We ran r2SCAN+rVV10 on an F atom (bonded to C, and to Hf of the surface) of intact adsorbed CF4 on F-terminated monoclinic HfO₂(001) (7.6 bridging F/nm²) (surface concentration Γ = 0.95 nm⁻²) (remark: one of several forms of this termination; the surface is metastable, as it has a lower form) and found that its bond length d(F-C) is 1.36 Å, its r(F_ads–Hf_surf) is 2.55 Å and its perpendicular height above the outermost heavy atom of the adsorbate-free substrate is 1.2 Å. When an F atom (bonded to C; one of 3 alike) of intact adsorbed CF3 on pristine NiSi(010) in the Pnma setting with b as the smallest lattice parameter (surface concentration Γ = 0.89 nm⁻²) is calculated with r2SCAN+rVV10 (remark: the thin slab distorts; the surface is metastable, as it has a lower form; at best metastable, as a reacted form is lower), the bond length d(F-C) is 1.36 Å and the perpendicular height above the outermost heavy atom of the adsorbate-free substrate is 2.2 Å.